Computed values

Q: What does r2SCAN+U give for tetragonal CuAl2O4 (space group I41/amd)?
A: The shear modulus μ is 94 GPa and the Young's modulus is 245 GPa.